Calculated properties

Y_Hf substitution in the TiN(001)/amorphous HfO2/TiN(001) sandwich containing 5.2 extra O per nm², 2.8 angstrom from the electrode's outer atomic plane at interface no. 1, bonding partners 1 N and 7 O, 8.6×10¹³ per square centimetre by LAK (remark: one site in one model) -> number of electrons transferred from the defect to the electrode (Bader) -0.34, Bader partial charge of Y 2.27 e